r²SCAN+rVV10 gives the band of the skeletal bend at N bonded to two C and Si (mixed with the skeletal bend at Si bonded to two C, N and O; one mode per cell) at the reacting site after the step O-H* + SiMe3(NEt2) → O-SiMe2(NEt2)* + CH4 on amorphous SiO2 with 4.1 OH per nm² (1.5 nm² cell) (remark: such values missed their lab check in r2SCAN+rVV10; one small patch, and a learned potential made the glass; the product may have lower forms) a vibrational frequency in the harmonic approximation of 530 cm^-1 and a harmonic frequency with H replaced by D of 477 cm^-1.